Simulation summary

Compound, Case, Functional, Remark, Result
"HfO2(-111) (monoclinic, hydroxylated, 2.3 terminal OH nm⁻² + 2.3 bridging OH nm⁻²)", "O atom (bonded to C, and to Hf of the surface) of intact adsorbed acetic acid, at a coverage of 0.76/nm²", r2SCAN ΔSCF on r2SCAN+rVV10 geometries, "its lab check passed, but had no case like this; at best metastable, as a reacted form is lower", "O 1s BE (vs. E_vac of the adsorbate-free surface, one-point calibration to experiment) 537.44 eV; O 1s binding energy shift relative to the substrate peak 2.24 eV; initial-state contribution to the substrate-referenced oxygen 1s binding-energy shift 0.95 eV; final-state component of the O 1s CLS (referenced to the substrate line) 1.29 eV"
NH2/NH-terminated β-Si3N4(0001) with 6.0 NH2 nm⁻² and 6.0 NH nm⁻², "O atom (in C4H8O; bonded to C, and to Si of the surface) of reacted butanal (turned into C4H10NO (with NH2 from the slab, on Si)), at a coverage of 0.67/nm²", PBEsol ΔSCF on r2SCAN+rVV10 geometries, "its lab check passed, but had no case like this; other products may be lower", "O 1s BE (vs. E_vac of the adsorbate-free surface, one-point calibration to experiment) 535.89 eV"
α-cristobalite SiO2(101) slab with single (Q3) silanols at a coverage of 4.9 nm⁻², "surface O atom (bonded to Si, and to Al of the adsorbate; 0.3 Å below the adsorbate-free surface's top heavy atom) beside reacted Al(NEt2)3 (turned into C12H31AlN3 (with H from the slab, on O)), at a coverage of 0.61/nm²", PBEsol ΔSCF on r2SCAN+rVV10 geometries, "its lab check passed, but had no case like this; other products may be lower", "O 1s BE (vs. E_vac of the adsorbate-free surface, one-point calibration to experiment) 536.86 eV; O 1s binding energy shift relative to the substrate peak -1.08 eV"
"hydroxylated monoclinic ZrO2(-111), with 2.3 terminal OH, 2.3 bridging OH and 2.3 H2O per nm²", surface O atom (bonded to 3 Zr; 2.3 Å below the surface's top heavy atom; one of 6 alike), r2SCAN ΔSCF on r2SCAN+rVV10 geometries, "its lab check passed, but had no case like this", vacuum-referenced O 1s core-level binding energy calibrated against one experimental peak 534.16 eV; O 1s binding energy shift relative to the substrate peak -0.35 eV; initial-state contribution to the substrate-referenced oxygen 1s binding-energy shift -0.54 eV; final-state component of the O 1s CLS (referenced to the substrate line) 0.19 eV